Calculated properties

Ru on Zn's site in wurtzite ZnO (P63mc) (charge 0, spin 2, about Cs symmetry, nucleus: Zn with 4 O at 1.96 to 1.98 Å, 3.13 Å from the atom with the most spin, mean of 2 alike) was studied in HSE (remark: the isotropic part lacks core polarization), where its ⁶⁷Zn isotropic hyperfine interaction A_iso equals -0.86 MHz and its axial hyperfine parameter b(⁶⁷Zn) (where A∥ = a + 2b) equals -0.16 MHz.
Within r²SCAN, a Mn-on-Al substitution (Mn_Al) in MgAl2O4 spinel (Fd-3m, No. 227) is found to have a N_unpaired (q = +1) of 3, a N_unpaired (q = 0) of 4, a N_unpaired (q = -1) of 5, a Mn local moment for q = +1 (PAW sphere) of 2.90 μ_B, a Mn local moment for q = 0 (PAW sphere) of 3.69 μ_B and a Mn local moment for q = -1 (PAW sphere) of 4.48 μ_B.
Within HSE06 on r²SCAN geometries, an In atom (bonded to 5 O; to 6 O without the defect; 3.88 Å from the defect) at an O vacancy (charge +2; the missing O was bonded to 1 In and 2 Ga; nearest metals Ga at 1.7 Å, Ga at 2.2 Å, In at 2.3 Å, Zn at 3.1 Å and In at 3.3 Å) in amorphous In-Ga-Zn oxide (In:Ga:Zn = 2:1:1) (remark: such values missed their lab check, which had only other elements; a learned potential made the glass; includes a lasting rearrangement of the glass; the sign means little, as η is near 1) is found to have a C_Q (e²qQ/h) of ¹¹⁵In of 301 MHz.
an extra Rh atom in amorphous Zr2Al2O7 (charge +1, mean over cells) was studied in DD-PBE0 on r²SCAN geometries (remark: not checked against measurements; a learned potential made the glass; an electronic state is unsure; a lower path may be missing), where its energy barrier to migrate 10 Å from the most stable site equals 2.83 eV.
The reaction Hf* + 4 Cl* + 2 CNCH3(g) → Hf vacancy + HfCl4(CNCH3)2(g) at a top Hf atom (originally bonded to 4 O and 3 Cl) on Cl-terminated m-HfO2(-111) (9.2 Cl nm⁻²) (1.31 nm² cell) was studied in r²SCAN+rVV10 (remark: not checked against measurements; includes the strain of a crowded layer; may include a rearrangement of the surface), where its ΔE_rxn per atom removed (overall reaction) equals -0.12 eV.
Ru(acac)3 adsorbed on Al-terminated RuAl(100) precovered with 4.3 C2H5 per nm² (1.61 nm² cell, acac: acetylacetonate) was studied in rev-vdW-DF2 (remark: this method missed its lab check on clean surfaces), where its E_ads (negative if bound) equals -0.79 eV and its adsorption energy relative to that on the clean surface (positive = destabilized) equals 2.70 eV.
Within rev-vdW-DF2, the band of the in-plane vibration of H bonded to three Mo (the lower in wavenumber of 2 such; one mode per cell) at the reacting site before the step F* + H* → HF (earlier: HF dissociates at a bond to H) on bare Mo(110) (1.1 nm² cell) (remark: not checked against measurements) is found to have an IR intensity per cell with the field normal to the surface of 0.1 km/mol.
Within r²SCAN ΔSCF on HSE06 geometries, an N atom (bonded to 3 Si at 1.74 to 1.78 Å; 4.3 Å from the defect's centre; 4.5 Å into the amorphous Si3N4 from the interface) at an N vacancy (charge +1; 1.6 Å into the amorphous Si3N4 from the interface) in a stack of Si3N4 layer on the (001) surface of silicon (remark: atoms' shifts narrowly missed their lab check; one small model of the interface) is found to have a N 1s CLS vs. mean BE inside defect-free a-Si3N4 of 0.34 eV.
Within r²SCAN+rVV10, a C atom (in a molecule with no bond to the surface; bonded to 3 H and O) of intact adsorbed SiMe3(OMe) on Ru(0001) slab with an ordered (2×2) overlayer of O adatoms in threefold hcp positions (¼ monolayer) (coverage 0.99 per nm²) is found to have a shortest C–H bond length of 1.09 Å, a longest C–H bond of 1.10 Å, a d_C-O of 1.43 Å and a perpendicular height above the outermost heavy atom of the adsorbate-free substrate of 1.9 Å.
Within r²SCAN, NbSi2 (P6_222, No. 180) (C40 structure, in tension along [0001], other stresses relaxed) (remark: past the first instability in r2SCAN) is found to have a transverse strain perpendicular to the loading direction and to [2-1-10] at 17.5% tensile strain of -2.5 %, a transverse strain perpendicular to the loading direction and to [2-1-10] at 20% tensile strain of -2.8 % and a transverse strain perpendicular to the loading direction and to [2-1-10] at 22.5% tensile strain of -3.1 %.
Within HSE06 ΔSCF on r²SCAN+rVV10 geometries, a surface Al atom (bonded to 3 O, and to I of the adsorbate; 0.4 Å above the adsorbate-free surface's top heavy atom; one of 3 alike) beside intact adsorbed TiI4 on clean α-Al2O3(0001) surface (coverage 0.73 per nm²) (remark: its lab check passed, but had no case like this; partly dissociated, with a bond stretched by over 18%; its calibration, in a metal, may not carry over; at best metastable, as a reacted form is lower) is found to have a binding energy E_b of the aluminum 2p3/2 level with respect to the vacuum level of the surface without adsorbates (calibrated to one measured line) of 78.71 eV.
Within r²SCAN molecular dynamics, the recoil ejection of Si(NH2)2 from the surface of NH2- and NH-bearing amorphous Si3N4 in reconstructed form, with HF added at 1.7 per nm² (kick along the outward normal to the group Si(NH2)2 as a whole, which has 2 Si-N bonds to the surface and whose Si lies 1.98 Å below the highest atom, 1.16 nm² cell at 0 K, one trajectory after a recoil of 13.83 eV) (remark: a learned potential made the glass) is found to have a restoring force on the Si(NH2)2 group at t = 8.11 fs of 7.21 eV/Å, a restoring force on the Si(NH2)2 group at t = 16.86 fs of 7.92 eV/Å, a restoring force on the Si(NH2)2 group at t = 28.86 fs of 7.15 eV/Å, a restoring force on the Si(NH2)2 group at t = 48.36 fs of 2.33 eV/Å, a restoring force on the Si(NH2)2 group at t = 78.3 fs of 0.32 eV/Å and a restoring force on the Si(NH2)2 group at t = 114.73 fs of 0.10 eV/Å.
antipolar orthorhombic (Pbca) HfO2 with Se on 3.12% of the anion sites (stress-free, Hf32O62Se2 cell) was studied in HSE06 on r²SCAN+rVV10 geometries (remark: not checked against measurements), where its E − E_Pca2_1 equals -19.6 meV per formula unit.
Within r²SCAN+rVV10, Mn at the CSL interface of Rh(111) with two graphene layers (one solute atom per 0.81 nm², matched at 13:16 surface cells, rotated by 13.9°, graphene strained by -1.6% and -1.6%) (remark: not checked against measurements; an idealized interface, with no sites tried inside the graphene; the host has moments that may be an artifact) is found to have a fracture-surface segregation energy of a solute in Rh, from a bulk substitutional site to the Rh fracture surface, negative if bound of -0.31 eV.
gaseous RuCl2 (name: ruthenium dichloride) was studied in G0W0@ωB97X-D3(BJ)//ωB97X-D3(BJ) (remark: not checked against measurements), where its binding energy of the occupied level numbered 13 from the HOMO, degenerate sets counted once equals 24.5 eV and its binding energy of the occupied level numbered 14 from the HOMO, degenerate sets counted once equals 25.0 eV.
An Y-on-Ge substitution (Y_Ge) in rutile GeO2 (P4_2/mnm, No. 136) (net spin 1 μB at charge 0 and 0 μB at charge -1) was studied in HISS (remark: from an extrapolated curve; such values missed their lab check), where its E_rel (q = 0, from the q = -1 geometry) equals 1.41 eV and its Huang–Rhys factor S for relaxation in charge state 0 from the geometry of charge state -1 equals 39.